Calculated properties

[transition-state theory on ωB97M-V//r2SCAN+rVV10] amorphous SiO2 bearing 1.4 free OH groups per nm², ligand transfer O* + BF3 → O-BF2* + F*, which hands F to a top Si atom (originally bonded to 4 O), 1.45 nm² slab cell (remark: not checked against measurements; one patch of a glass that a learned potential made; the site is in a strained three-membered ring; the surface is metastable, as it has a lower form): log10 of the rate of passing over the activation barrier in s⁻¹ per available site, gas reactant at 1 Torr, 150 °C = 2.7, log10 of the rate of passing over the activation barrier in s⁻¹ per available site, gas reactant at 1 Torr, 250 °C = 2.4, log10 of the rate of passing over the activation barrier in s⁻¹ per available site, gas reactant at 1 Torr, 350 °C = 2.2, log10 of the unimolecular rate constant in s⁻¹ at 150 °C, adsorbed state to transition state = 8.2, log10 of the unimolecular rate constant in s⁻¹ at 250 °C, adsorbed state to transition state = 8.9, log10 of the unimolecular rate constant in s⁻¹ at 350 °C, adsorbed state to transition state = 9.4
[harmonic transition-state theory on optB88-vdW//rev-vdW-DF2] WO2Cl2_ads + Si(CH3)3_ads → WO2Cl_ads + SiCl(CH3)3_ads over W(110) (remark: the same calculation in rev-vdW-DF2 missed its lab check on barriers; an earlier saddle may be higher): log10 of the reverse reaction rate per site in s⁻¹ at unit coverages and 300 °C = 4.5
[HSE06] monoclinic (P21/c) ZrO2 where La occupies 6.25% of the cation sites and Cl occupies 3.12% of the anion sites, cell and ions relaxed to zero stress, single Zr30La2O62Cl2 SQS cell (remark: not checked against measurements): computed energy band gap (counting any defect levels) = 5.2 eV
[HSE06] O vacancy near the interface of a SiO2 layer on the polar faces of Al0.25Ga0.75N, 5.8 Å deep in a-SiO2 on N-face Al0.25Ga0.75N (000-1), interface 2, 2 Si neighbours, Fermi level at the Al0.25Ga0.75N valence-band maximum, chemical potential from the O2 molecule (remark: one site in one model; a nearby site is lower; a lower state of another sort isn't counted; not checked against measurements): formation energy for a defect charge of +1 = 4.07 eV
[LAK on r2SCAN geometries] amorphous In-Zn oxide (In:Zn = 1:3), O atom (bonded to 1 In and 3 Zn; 3.83 Å from the defect) at interstitial H (charge -1; as H on metal; nearest metals Zn at 1.6 Å, Zn at 1.7 Å, Zn at 2.8 Å, Zn at 3.1 Å and Zn at 3.2 Å) (remark: such values missed their lab check; a learned potential made the glass; usually not the lowest form at this charge; includes a lasting rearrangement of the glass): C_Q (e²qQ/h) of ¹⁷O = -1.79 MHz
[binary-encounter-Bethe (BEB) theory on G0W0 levels//ωB97X-D3(BJ)] gaseous GeH2(SiH3), name: dihydrido(silyl)germanium (remark: not checked against measurements): electron-impact ionisation rate coefficient for Maxwellian electrons at kT = 2 eV = 4.8e-16 m³/s, electron-impact ionisation rate coefficient for Maxwellian electrons at kT = 3 eV = 3.3e-15 m³/s, electron-impact ionisation rate coefficient for Maxwellian electrons at kT = 5 eV = 1.8e-14 m³/s, electron-impact ionisation rate coefficient for Maxwellian electrons at kT = 10 eV = 8.3e-14 m³/s
[r2SCAN] In-Zn-O in the amorphous phase (In:Zn at. ratio 1:2), 14 O atoms (those within 4 Å of the defect) at an O vacancy holding one H (charge +1; as H on metal; the missing O was bonded to 3 In and 2 Zn; nearest metals Zn at 1.9 Å, In at 2.1 Å, In at 2.5 Å, In at 2.7 Å and Zn at 2.7 Å) (remark: not checked against measurements; a learned potential made the glass; without the cell's charged background, about 0.2 eV higher per unit of positive charge): mean O 1s binding energy shift in the initial-state approximation, relative to the same atoms without the defect = 0.06 eV
[r2SCAN+rVV10//rev-vdW-DF2] Si3H8* → SiH3SiH2SiH2* + H* on Si-terminated tetragonal WSi2(112) with 9.6 preadsorbed Si atoms/nm², slab cell with a surface area of 1.24 nm² (remark: the same calculation in rev-vdW-DF2 missed its lab check on clean surfaces' barriers; the surface itself rearranges): reverse barrier referenced to the products adsorbed separately = 1.75 eV
[HSE06 + transition-state theory with r2SCAN prefactors] H interstitial in amorphous In-Ga-Zn-O (In:Ga:Zn = 4:2:3), model 5 (168 atoms/cell) (remark: a learned potential made the glass; the activation energy is too high, to judge by measurements): log D0 (base 10, D0 in cm²/s) from the Arrhenius relation D = D0 exp(-Ea/kT), q = +1, 100 to 400 °C = -0.5
[r2SCAN+rVV10] initially adsorbate-free CoSi2(111) with an outermost Si-Co-Si trilayer, bearing 3.6 adsorbed S atoms per nm², removal of one surface atom as SiS(g), 1.10 nm² slab cell (remark: not checked against measurements; a rebuilt layer, which a real surface needn't reach; an upper bound): ΔE_rem (minimum over sites found, any ligands supplied by the surface) = 3.33 eV
[PBEsol ΔSCF on r2SCAN+rVV10 geometries] hydroxylated hexagonal La2O3(0001), with 10.0 OH per nm², C atom (bonded to H and 2 C) of intact adsorbed hexafluoroacetylacetone (enol), coverage 0.83 per nm² (remark: its lab check passed, but had no case like this; one of several forms of this termination; the surface is metastable, as it has a lower form; a bond of the surface opens; a little less sure, as it converged slowly): EB(C 1s) (adsorbate-free surface E_vac = 0, calibrated to one experimental line) = 287.87 eV
[r2SCAN] AlCo (Pm-3m, cubic), under equibiaxial tensile strain in the (111) plane, relaxed along the normal (remark: run without spin, though a magnetic state lies lower at the highest stress): strain along the plane normal under 12% biaxial strain = -3.1 %, strain along the plane normal under 14% biaxial strain = -3.3 %, strain along the plane normal under 16% biaxial strain = -3.7 %, strain along the plane normal under 18% biaxial strain = -3.9 %, strain along the plane normal under 20% biaxial strain = -4.1 %, strain along the plane normal under 22% biaxial strain = -4.2 %